{"formula": "germanium", "sg": "Fd-3m", "case": "ordered alloy with antimony at a site fraction x = 1/16 on the germanium sublattice, charge-neutral Ge15Sb cell with R3m symmetry, under [111] uniaxial tensile stress, remaining stresses zero", "xc": "DFT-r2SCAN", "length of the most stretched Ge–Ge bond at 12.5% tensile strain [Å]": 2.771, "length of the most stretched Ge–Ge bond at 15% tensile strain [Å]": 2.847, "length of the most stretched Ge–Ge bond at 17.5% tensile strain [Å]": 2.960, "length of the most stretched Ge–Ge bond at 20% tensile strain [Å]": 3.125, "length of the most stretched Ge–Ge bond at 22.5% tensile strain [Å]": 3.482}